Computed values

trigonal VSi$_6$C$_6$HS$_2$ (P3m1, no. 156)
functional: r²SCAN
volume: 11.8 Å³ per atom

orthorhombic La$_2$TiAu$_4$O$_2$ (Pnma, no. 62)
functional: r2SCAN+rVV10
calculated band gap: 0.00 eV

TiVRuAl (F-43m)
functional: the RPA on the rivals' mixture (on r2SCAN's orbitals)
energy above the rivals' mixture by the RPA: 103 meV per atom

orthorhombic CoGaSe$_3$ (Cmc2$_1$, no. 36)
functional: PET-MAD, harmonic, on a structure that the potential relaxed and DFT didn't
lowest optical phonon at Γ (negative if imaginary) by a learned potential: 45 cm⁻¹
highest phonon at Γ without the LO shift by a learned potential: 296 cm⁻¹
lowest phonon among the waves that double the cell (negative if imaginary) by a learned potential: 3 cm⁻¹
most imaginary phonon (negative, or 0 if there is none) by a learned potential: 0 cm⁻¹
top of the phonon spectrum by a learned potential: 296 cm⁻¹
mean phonon frequency by a learned potential: 179 cm⁻¹

CaCo3Cu5 (P3m1)
functional: r²SCAN
remark: the magnetic order is undecided
largest atomic moment: 1.97 μB
magnetisation: 0.53 T
size of the spin polarisation at Fermi level: 30 %
lead of parallel spins over the best other order: 0.0 meV per magnetic atom

rhombohedral Sr$_5$Ca$_2$Hf$_7$(BO$_3$)$_{14}$ (R3, no. 146)
functional: PBE0
calculated least direct gap: 7.87 eV
calculated band gap with spin-orbit coupling: 7.81 eV
density: 5.14 g/cm³
energy above competing phases: 3 meV/atom

orthorhombic LaScHfO$_5$ (Fddd, no. 70)
functional: r²SCAN
volume: 13.5 Å³ per atom

rhombohedral Cu$_2$WTcO$_6$ (R$\bar{3}$, no. 148)
functional: r2SCAN+U
density: 7.88 g/cm³

tetragonal Ca$_4$O$_3$ (P4/nmm, no. 129)
functional: r²SCAN
density: 2.88 g/cm³
energy above competing phases: 31 meV/atom
cohesive energy: 5.14 eV/atom
states at Fermi level: 0.05 per eV per atom

monoclinic GaAlS$_3$ (Cc, no. 9)
functional: HSE06
volume: 22.2 Å³ per atom

monoclinic Li$_6$Mn$_2$ON$_2$S (Pc, no. 7)
functional: r²SCAN
shear modulus: 36 GPa
Young's modulus: 89 GPa

monoclinic Zn$_4$O$_2$NF (Pc, no. 7)
functional: r²SCAN
bulk modulus: 121 GPa

MoMn4Fe3 (Fmmm)
functional: r²SCAN
shear modulus: 58 GPa
Young's modulus: 151 GPa

ScMn3P3 (P21/m)
functional: r2SCAN+rVV10
volume: 14.7 Å³ per atom

TaIrB (Pnma)
functional: r²SCAN
density: 17.03 g/cm³
energy above competing phases: 125 meV/atom
cohesive energy: 7.74 eV/atom
states at Fermi level: 0.48 per eV per atom

Ba6SrBr14 (R-3)
functional: HSE06
calculated band gap: 5.64 eV

tetragonal Mn$_2$FeS$_3$ (I$\bar{4}$m2, no. 119), double counting: fixed, bands: pbesol, kelvin: 600
functional: PBEsol+DMFT at 600 K with a fixed double counting
magnetic ions' share of the states at the poorer edge of the gap by DMFT, taken as 0 if there is no gap or a wide band sets it: 0.00 %
mean lasting moment of the Mn atoms by DMFT: 4.39 μB

orthorhombic IrSb$_2$O$_5$ (Pbcn, no. 60)
functional: r2SCAN+rVV10
volume: 14.1 Å³ per atom

monoclinic titanium(III) oxide (C2/c, no. 15)
functional: r2SCAN+U
net magnetic moment: 0.00 μB per atom

miguelromeroite (Mn$_5$(HAsO$_4$)$_2$(AsO$_4$)$_2$·4H$_2$O), (100) slab
functional: r2SCAN+U
surface energy: 0.56 J/m²

orthorhombic ordered Mg$_{0.5}$Zn$_{0.5}$Se (Pmn2$_1$, no. 31)
functional: r2SCAN+rVV10
formation energy: -1.13 eV per atom

orthorhombic K$_2$RhO$_3$ (Immm, no. 71)
functional: r²SCAN
shear modulus: 27 GPa
Young's modulus: 70 GPa

tetragonal Co$_3$Bi (P4/nmm, no. 129)
functional: r2SCAN+rVV10
remark: the magnetic order is undecided
net magnetic moment: 1.29 μB per atom

trigonal ScAlNb$_2$Te$_6$ (P3m1, no. 156)
functional: r2SCAN+rVV10
volume: 28.1 Å³ per atom

orthorhombic In$_3$P (Cmc2$_1$, no. 36), nonmagnetic calculation
functional: r2SCAN+rVV10
volume: 26.4 Å³ per atom

rhombohedral Y$_4$Co$_3$MnO$_{14}$ (R$\bar{3}$m, no. 166)
functional: r2SCAN+U
formation energy: -2.46 eV per atom

CoAuO2 (P63/mmc)
functional: the RPA on the volume (on r2SCAN's orbitals)
volume by the RPA: 11.08 Å³ per atom

monoclinic Sr$_4$ScO$_5$ (C2/m, no. 12)
functional: r²SCAN
density: 4.19 g/cm³
energy above competing phases: 72 meV/atom
cohesive energy: 5.53 eV/atom
states at Fermi level: 0.07 per eV per atom

orthorhombic Nb$_4$AlC$_2$ (Cmcm, no. 63)
functional: r²SCAN
formation energy: -0.55 eV per atom

cubic Ca$_{21}$Bi$_8$Br$_{18}$ (Fm$\bar{3}$m, no. 225)
functional: r²SCAN
bulk modulus: 22 GPa

GdBrCl (P63mc)
functional: r2SCAN+rVV10
volume: 27.8 Å³ per atom

monoclinic Ni$_2$PdSnO$_5$ (P2$_1$, no. 4)
functional: r2SCAN+U+rVV10
calculated least direct gap: 0.31 eV